r2SCAN predicts that MoTa<sub>2</sub>VC<sub>3</sub> (space group No. 160) has a volumetric mass density of 11.32 g/cm³, an average nearest-neighbour interatomic distance of 2.132 Å, an a-axis length of 3.064 Å, a length of lattice vector c of 29.48 Å and an avg. NN distance at the Mo site (3 neighbors) of 2.086 Å.
r2SCAN predicts that LuZrZnCd (space group No. 139) has a volumetric mass density of 8.697 g/cm³, an average nearest-neighbour interatomic distance of 3.000 Å, an a-axis length of 4.849 Å, a length of lattice vector c of 14.42 Å and an avg. NN distance at the Lu site (14 neighbors) of 3.239 Å.
HSE06+D3 gives GaSeI (space group No. 12) a volumetric mass density of 4.537 g/cm³, an average nearest-neighbour interatomic distance of 2.476 Å, an a-axis length of 15.24 Å, a b-axis length of 3.920 Å, a length of lattice vector c of 7.205 Å and a lattice parameter β (conventional cell) of 110.4 degrees. Experimentally, GaSeI (phase not stated) has a density of 4.23 g/cm³.
r2SCAN+rVV10 predicts that GeSO (space group Cm) has a volumetric mass density of 4.310 g/cm³, an average nearest-neighbour interatomic distance of 2.062 Å, an a-axis length of 22.22 Å, a b-axis length of 3.174 Å, a length of lattice vector c of 5.283 Å and a lattice parameter β (conventional cell) of 93.14 degrees.
r2SCAN gives Hg<sub>2</sub>AlBiO<sub>6</sub> (space group No. 146) a volumetric mass density of 9.363 g/cm³, an average nearest-neighbour interatomic distance of 2.014 Å, an a-axis length of 5.434 Å, a length of lattice vector c of 15.25 Å and an avg. NN distance at the Hg site (6 neighbors) of 2.441 Å.
HSE06 gives Li<sub>4</sub>AuCl<sub>3</sub> (space group No. 221) a volumetric mass density of 3.852 g/cm³, an average nearest-neighbour interatomic distance of 2.613 Å, an a-axis length of 5.226 Å and an avg. NN distance at the Li site (6 neighbors) of 2.613 Å.
r2SCAN predicts that Ag2CaSiTe4 (space group I-42m) has a volumetric mass density of 4.987 g/cm³, an average nearest-neighbour interatomic distance of 2.666 Å, an a-axis length of 6.769 Å, a length of lattice vector c of 11.54 Å and an avg. NN distance at the Ca site (4 neighbors) of 3.117 Å.
r2SCAN gives Y<sub>3</sub>AuZn<sub>2</sub> (space group No. 123) a volumetric mass density of 7.234 g/cm³, an average nearest-neighbour interatomic distance of 3.077 Å, an a-axis length of 3.575 Å, a length of lattice vector c of 10.68 Å and an avg. NN distance at the Au site (8 neighbors) of 3.095 Å.
r2SCAN gives Nb<sub>2</sub>ReZn (space group No. 123) a volumetric mass density of 11.24 g/cm³, an average nearest-neighbour interatomic distance of 2.752 Å, an a-axis length of 3.232 Å, a length of lattice vector c of 6.184 Å and an avg. NN distance at the Re site (14 neighbors) of 2.934 Å.
HSE06 gives CaSnN2 (space group I-42d) a volumetric mass density of 4.897 g/cm³, an average nearest-neighbour interatomic distance of 2.148 Å, an a-axis length of 5.596 Å, a length of lattice vector c of 8.093 Å and an avg. NN distance at the Ca site (4 neighbors) of 2.400 Å.
HSE06 gives sodium thioarsenate (Na<sub>3</sub>AsS<sub>4</sub>) (space group No. 217) a volumetric mass density of 2.551 g/cm³, an average nearest-neighbour interatomic distance of 2.440 Å, an a-axis length of 7.075 Å and an avg. NN distance at the As site (4 neighbors) of 2.170 Å.
HSE06 predicts that LaScCu2O4 (space group P-3m1) has a volumetric mass density of 5.000 g/cm³, an average nearest-neighbour interatomic distance of 1.941 Å, an a-axis length of 3.545 Å, a length of lattice vector c of 11.44 Å and an avg. NN distance at the Sc site (6 neighbors) of 2.232 Å.
r2SCAN gives Mg<sub>3</sub>CuGa<sub>2</sub>Al<sub>3</sub> (space group No. 189) a volumetric mass density of 3.802 g/cm³, an average nearest-neighbour interatomic distance of 2.614 Å, an a-axis length of 6.768 Å and an avg. NN distance at the Cu site (9 neighbors) of 2.594 Å.
r2SCAN predicts that Ta<sub>5</sub>MoSi<sub>2</sub> (space group No. 115) has a volumetric mass density of 13.55 g/cm³, an average nearest-neighbour interatomic distance of 2.600 Å, an a-axis length of 5.070 Å, a length of lattice vector c of 5.039 Å and an avg. NN distance at the Ta site (14 neighbors) of 2.940 Å.
rVV10 predicts that Ti<sub>2</sub>ZrSnS<sub>8</sub> (space group No. 8) has a volumetric mass density of 3.554 g/cm³, an average nearest-neighbour interatomic distance of 2.484 Å, an a-axis length of 24.12 Å, a b-axis length of 3.594 Å, a length of lattice vector c of 6.254 Å and a lattice parameter β (conventional cell) of 104.3 degrees.
PBEsol gives Ta<sub>3</sub>W<sub>2</sub>N<sub>5</sub> (space group No. 187) a volumetric mass density of 15.65 g/cm³, an average nearest-neighbour interatomic distance of 2.198 Å, an a-axis length of 2.899 Å, a length of lattice vector c of 14.29 Å and an avg. NN distance at the W site (6 neighbors) of 2.189 Å.
r2SCAN predicts that L12 Fe<sub>3</sub>Ga (space group No. 221) (-2% (001) biaxial strain) has a volumetric mass density of 8.247 g/cm³, an average nearest-neighbour interatomic distance of 2.523 Å, a shortest bond length from Fe to its first coordination sphere of 2.523 Å, a maximum distance from Fe to its first-shell neighbors of 2.589 Å and a strain perpendicular to the (001) plane of 3.050 %.
r2SCAN predicts that Ir<sub>2</sub>Si (space group No. 189) has a volumetric mass density of 16.43 g/cm³, an average nearest-neighbour interatomic distance of 2.355 Å, an a-axis length of 6.177 Å, a length of lattice vector c of 3.786 Å and an avg. 1NN shell distance (Ir site) of 2.724 Å. In experiments on Ir2Si (Pnma), the density is 17.066 g/cm³ (X-ray).
r2SCAN gives Pt2ZnCu5 (space group I4/mmm) a volumetric mass density of 12.66 g/cm³, an average nearest-neighbour interatomic distance of 2.598 Å, an a-axis length of 5.196 Å, a length of lattice vector c of 7.514 Å and an avg. NN distance at the Zn site (12 neighbors) of 2.617 Å.
r2SCAN predicts that BAl2N3 (space group Cmc21) has a volumetric mass density of 3.391 g/cm³, an average nearest-neighbour interatomic distance of 1.694 Å, an a-axis length of 8.843 Å, a b-axis length of 5.084 Å, a length of lattice vector c of 4.653 Å and an avg. NN distance at the B site (4 neighbors) of 1.612 Å.
r2SCAN predicts that Nb<sub>2</sub>Mo<sub>2</sub>CN<sub>3</sub> (space group No. 6) has a volumetric mass density of 8.498 g/cm³, an average nearest-neighbour interatomic distance of 2.178 Å, an a-axis length of 5.677 Å, a b-axis length of 2.927 Å, a length of lattice vector c of 5.812 Å and a lattice parameter β (conventional cell) of 119.1 degrees.
PBEsol gives barium hexafluoronickelate(IV) (BaNiF<sub>6</sub>) (space group No. 148) a volumetric mass density of 4.707 g/cm³, an average nearest-neighbour interatomic distance of 1.901 Å, an a-axis length of 5.166 Å and an avg. NN distance at the Ba site (6 neighbors) of 2.746 Å.
PBEsol predicts that double perovskite Ba<sub>2</sub>HoSbO<sub>6</sub> (-1.5% (001) biaxial strain) (remark: not the ground state) has a volumetric mass density of 7.546 g/cm³, an average nearest-neighbour interatomic distance of 2.188 Å, a shortest bond length from O to its first coordination sphere of 1.969 Å, a maximum distance from O to its first-shell neighbors of 2.222 Å and a strain perpendicular to the (001) plane of 0.878 %.
HSE06 predicts that KRhTe<sub>2</sub> (space group No. 164) has a volumetric mass density of 5.883 g/cm³, an average nearest-neighbour interatomic distance of 2.890 Å, an a-axis length of 4.077 Å, a length of lattice vector c of 7.790 Å and an avg. NN distance at the Te site (3 neighbors) of 2.683 Å.